DFT results

r2SCAN+U gives Pa₇Cu₃O₁₉ (space group C2) an average volume per atom of 15 Å3/atom.

r2SCAN gives Te₅Se (space group C2/c) an average volume per atom of 38 Å3/atom.